Computed values

[PBEsol] ZnTiNb2O8 in P2, neutral Nb vacancy (4-fold site), 24-atom cell, from the pure elements: formation enthalpy = 16.53 eV
[r2SCAN+rVV10] MgRuNiGa in F-43m, neutral Ni-on-Ru antisite, 32-atom cell, from the pure elements: formation enthalpy = -0.46 eV
[PET-OMAD-S (machine-learned potential)] monoclinic CdHg₄ZnS₆ in Cm, neutral Hg monovacancy (site 1 of 2), 36-atom cell, from the pure elements: formation enthalpy = 2.56 eV
[PBEsol] monoclinic InGa₄AsSb₄ in Cm, neutral As on the Sb site (site 3 of 4), 30-atom cell, from the pure elements: formation enthalpy = -0.26 eV